Simulation summary

Calculations on the recoil ejection of H from the surface of pristine Si(100) in the p(2×2) buckled-dimer reconstruction after an uptake of 5.1 HBr nm⁻² (T = 0 K, cell area A = 1.18 nm², E_recoil = 3.932 eV, outward and ⊥ surface, H bound to 1 surface Si, height −1.07 Å relative to the topmost atom, single trajectory) with r²SCAN molecular dynamics yield a gain in potential energy (at 84.98 fs) of 3.66 eV and a gain in potential energy (at 96.96 fs) of 3.63 eV. With r²SCAN molecular dynamics, we obtain for the recoil ejection of Cl from the surface of rearranged form of bare monoclinic HfO2(001), then modified (added HCl: 0.9 per nm²) (kick along the outward normal to the Cl atom, which has 2 Cl-Hf bonds to the surface and lies 0.86 Å below the highest atom, 1.06 nm² cell at 0 K, one trajectory after a recoil of 6.909 eV) (remark: the fragment may still share charge with the slab where its flight was stopped) a gain in potential energy (at 77.71 fs) of 4.50 eV and a gain in potential energy (at 94.21 fs) of 4.87 eV.